r2SCAN+U run on K18Ni10Sn11O40 [P1] (remark: the magnetic order is undecided) finished: net magnetic moment = 0.05 μB per atom
r²SCAN run on Ca3Hf7C5O3N2 [P4/mmm] finished: volume = 12.6 Å³ per atom
GGA-PBEsol run on Pd3As2Se4 [Pbca] finished: shear modulus = 33 GPa, Young's modulus = 90 GPa
HSE06 run on Cu2ZnSiSe4 [Pna2_1] finished: net magnetic moment = 0.00 μB per atom
r²SCAN run on sulvanite Cu3VS4, Vac_S[0] center finished: change of the net moment by a vacancy = 0.00 μB
HSE06 run on La6MgO4(PO4)4 [P-1] finished: theoretical least direct gap = 6.69 eV, density = 5.10 g/cm³, energy above competing phases = 67 meV/atom
r²SCAN run on ScZr2NbN4 [P6_3/mmc] finished: net magnetic moment = 0.00 μB per atom
HSE06 run on NaLaBiSb3O11 [P23] finished: theoretical least direct gap = 2.95 eV
r2SCAN+rVV10 run on ordered In0.5Al0.5Sb [P-4m2] finished: volume = 31.8 Å³ per atom
r2SCAN+rVV10 run on BaZn2O3 [Cmc2_1] finished: density = 5.95 g/cm³, energy above competing phases = 11 meV/atom, cohesive energy = 4.45 eV/atom
GGA-PBEsol run on PtAlSn [F-43m], (100) surface finished: work function = 4.55 eV
r²SCAN run on WSi2O7 [P42_12] finished: mean surface energy of the equilibrium shape = 0.26 J/m², share of the equilibrium shape on its main form of face = 58 %, flatness of the equilibrium shape = 2.76, elongation of the equilibrium shape = 1, sphericity of the equilibrium shape = 0.71, formation energy of a 5 nm particle = -2.655 eV per atom
r²SCAN run on W2MoN3 [P4/mmm], (110) surface finished: surface energy = 2.24 J/m²
r²SCAN run on Sn3Ta5O15 [Pc] finished: shear modulus = 67 GPa, Young's modulus = 174 GPa
r²SCAN run on Mg4Co2TiO8 [I4/mmm] finished: density = 4.33 g/cm³, energy above competing phases = 63 meV/atom, cohesive energy = 5.44 eV/atom
r2SCAN+rVV10 run on PbMnF8 [C2/m] finished: bulk modulus = 28 GPa